Calculated properties

BaH2I (Fmmm) by r2SCAN+rVV10 → density of states effective mass of holes 3.6 m0, valence-band effective DOS at 300 K 1.7e+20 per cm³, energy separation between the two highest valence bands 0.96 eV
LiSr3IrO6 (C2/c) by r2SCAN shifted to the HSE06 gap → static refractive index n(0) 2.32, high-frequency dielectric constant 5.38, refractive index at 589 nm 2.44, Δn (long-wavelength limit) 0.102, Δn at 589 nm 1.884, energy at which direct absorption first reaches 1 per micrometre 1.60 eV
MgCu3 (I4/mmm) by r2SCAN → imaginary part of the interband dielectric function at 3 eV 10, imaginary part of the interband dielectric function at 5 eV 5.2
C14H12BrClN2O4 (P21) by r2SCAN+rVV10 → nearest-neighbour bond length d(H–N) 1.02 Å, nearest-neighbour bond length d(C–H) 1.08 Å, nearest-neighbour bond length d(C–O) 1.21 Å, nearest-neighbour bond length d(C–N) 1.31 Å, first-neighbor distance r(C–C) 1.37 Å, nearest-neighbour bond length d(C–Cl) 1.81 Å
MnPt5 (Cmmm) by r2SCAN → imaginary part of the interband dielectric function at 3 eV 14, imaginary part of the interband dielectric function at 5 eV 5.2
Sc8PtAg2 (C2/m) by r2SCAN → incompressibility 77 GPa
Zr3CoAl3Sn2 (P-62m), recoil-free γ-ray resonance absorption by tin-119 by r2SCAN → isomeric shift of Sn referred to CaSnO3 or SnO2 1.61 mm/s, electric quadrupole splitting at the tin nucleus 0.64 mm/s, tin electric field gradient (Vzz) -7.73 ×10²¹ V/m², EFG asymmetry parameter η at the Sn site 0.00
CsTl (Fddd) by r2SCAN → rigidity modulus 5.2 GPa, elastic modulus (E) 13.4 GPa, Poisson's coefficient ν 0.28, ρ_calc 5.75 g/cm³, B 10.0 GPa, A^U 0.71